HoSBr (Pmmn): theory against experiment

Density: experiment: 5.28 g/cm³ (FeOCl type, X-ray density) | calculated: r²SCAN+rVV10 5.37 g/cm³; optB86b-vdW 5.37 g/cm³